Simulation summary

When a Si dangling bond (backed by three C) near the interface of SiO2 on the polar faces of 4H-SiC (0.8 Å into the 4H-SiC from interface 1, the Si face, (0001), of 4H-SiC against SiO2) is calculated with DFT (r2SCAN) (remark: one site in one model; one charge is only metastable; the same calculation in HSE06 failed its lab check), the (0/-1) charge transition level above the VBM of 4H-SiC is 2.67 eV.